## Sn2SSe3 [Cm]
r2SCAN+D3(BJ) results
mh* (harmonic average over directions): 0.492 m_0

## orthorhombic Sr3Cu2O5 [Immm], (010) face, 7.8 Å thick film
DFT-r2SCAN results
ionization potential (IP): 3.77 eV

## hexagonal La2PdCuGe2 [P-6m2], point defect Si(Ge) (next to 3 Pd), with 12.5% silicon
DFT-r2SCAN results
a: 4.298 Å
length of lattice vector c: 8.482 Å
mean dopant-site bond length (CN = 3): 2.419 Å
relative change in mean atomic volume: -0.322 %

## tetragonal Fe4PtPd2Ni3 [P4mm], (110) face, 3.7 Å thick film
DFT-HSE06 results
net magnetization: 1.69 μB/atom

## InGa3As4 [Pm-3m]
MACE-MPA-0 (machine-learned potential) results
heat of formation: -0.02 eV atom⁻¹

## tetragonal AgSn4Se5 [I4/m], (110) face, 6.5 Å thick film
BEEF-vdW results
density of electronic states g(E) within roughly 0.2 eV on either side of the Fermi level: 0.400 states/eV per atom

## monoclinic Si2CN4 [Pc], point defect Cr(Si), 1-in-8 replacement
SevenNet-l3i5 (machine-learned potential) results
substitutional energy: 2.89 eV

## trigonal CdMn2Br6 [P-31m], 2D sheet, 2L
LAK results
maximum local spin moment: 4.520 μ_B

## perovskite NaFeF3, (100) face, 8.5 Å thick film
DFT-PBEsol results
E_vac − E_CBM: 3.75 eV

## tetragonal LaY4Au5 [P4/mmm]
DFT-HSE06 results
remark: doubtful: it includes the strain energy of another functional's geometry
heat of formation: -0.88 eV atom⁻¹

## tetragonal NiAu2In [I4/mmm], (100) face, 4.0 Å thick film
DFT (LDA) results
density of electronic states g(E) within roughly 0.2 eV on either side of the Fermi level: 0.621 states/eV per atom

## orthorhombic CaCuSn [Pnma]
DFT-HSE06 results
density of electronic states g(E) within roughly 0.4 eV on either side of the Fermi level: 0.344 states/eV per atom

## tetragonal Ta2WTiC4 [I-4m2]
PBEsol+DMFT results
max. long-lived d moment (PM state): 0.047 μ_B
largest instantaneous d-electron local moment: 1.518 μ_B
mass enhancement factor: 1.025

## tetragonal Zr3GeO8 [I-42m]
DD-RSH-CAM results
computed widest DOS gap near the Fermi level EF: 6.742 eV
computed E_LUMO − E_HOMO: 6.742 eV

## monoclinic In5NP2As2 [Cm]
DFT-PBEsol results
Voigt–Reuss–Hill shear modulus: 30.60 GPa
isotropic Young's modulus in the Voigt–Reuss–Hill (VRH) scheme: 79.96 GPa
ν_VRH: 0.307
Vickers hardness HV from an empirical formula: 4.620 GPa
longitudinal sound velocity vl (polycrystalline): 4.454 km s⁻¹
polycrystalline shear wave velocity: 2.352 km s⁻¹

## CaAu2Si2 [I4/mmm], (100) surface, 6.5 Å film
DFT-PBEsol results
remark: doubtful
density of electronic states g(E) within roughly 0.2 eV on either side of the Fermi level: 0.380 states/eV per atom

## half-Heusler ScPtSn, (110) face, 11.2 Å thick film
DFT-r2SCAN results
mean distance to the closest neighbouring atom: 2.686 Å
separation of the film's two opposite outermost atomic planes: 9.121 Å
shortest interatomic distance: 2.619 Å

## BeH2O2 [P212121], Se substituting for O (site 2 of 2), 1 in 16
DFT-PBEsol results
substitutional energy: 5.13 eV

## monoclinic SbVO4 [P21/c]
DFT-PBEsol results
remark: not the ground state
net magnetization: 0.32 μB/atom

## rhombohedral VMo6 [R-3m], (0001) face, 12.6 Å thick film
HISS results
density of electronic states g(E) within roughly 0.2 eV on either side of the Fermi level: 0.626 states/eV per atom

## trigonal Mg4Rh2Ag3 [P-3m1], (10-10) face, 7.7 Å thick film
DFT (LDA) results
workfunction: 3.80 eV

## NaAlP2Se6, point defect As(P) in a sheet, with 7.14% arsenic
MS0 results
ionization potential (IP): 6.49 eV

## rhombohedral LaScBi2O6 [R3], point defect P(O) (site 2 of 2), 1-in-24 replacement
DFT-PBEsol results
remark: doubtful: two programs disagree under PBEsol
substitutional energy: 5.65 eV

## KGaH [No. 12], substitutional rubidium impurity at the potassium site, 1-in-24 replacement
r2SCAN+D4 results
substitutional energy: 0.12 eV

## orthorhombic YSc2Hf3Ir6 [Immm]
MACE-MPA-0 (machine-learned potential) results
remark: doubtful: this method may have relaxed the cell to another structure than the given one
Voigt–Reuss–Hill shear modulus: 31.52 GPa
isotropic Young's modulus in the Voigt–Reuss–Hill (VRH) scheme: 88.80 GPa
energy of mixing ΔE_mix (reference states: ScHfIr2 and YHfIr2, both in space group I4/mmm): 5.682 meV/atom

## monoclinic Na2Cu2ZrS4 [C2/m], (001) face, 19.5 Å thick film
DFT-r2SCAN results
ionization potential (IP): 2.68 eV

## tetragonal Mg4GaSn5 [P4/mmm], (110) face, 9.4 Å thick film
DFT-PBEsol results
workfunction: 4.00 eV

## SrRhAuGa2 [P4/nmm], (110) surface, 8.7 Å film
PET-MAD-S 1.6 (machine-learned potential) results
surface energy per unit area: 1.08 J m-2

## tetragonal IrRh2Zn [I4/mmm]
optPBE-vdW results
lowest ω_opt(Γ) (< 0 if imaginary): 139.5 cm-1

## tetragonal WRh3 [I4/mmm]
DFT-PBEsol results
heat of formation: -0.25 eV atom⁻¹

## monoclinic CdGa4P4S [Cm], point defect Ge(Ga) (site 2 of 4), 1-in-12 replacement
DFT-r2SCAN results
a: 6.763 Å
b-axis length: 3.906 Å
length of lattice vector c: 16.27 Å
mean dopant-site bond length (CN = 4): 2.408 Å
relative change in mean atomic volume: 0.781 %

## BeCu2SiTe4 [I-42m], Cd substituting for Cu, 12.5% Cd
DFT-HSE06 results
computed widest DOS gap near the Fermi level EF: 0.568 eV
computed E_LUMO − E_HOMO: 0.000 eV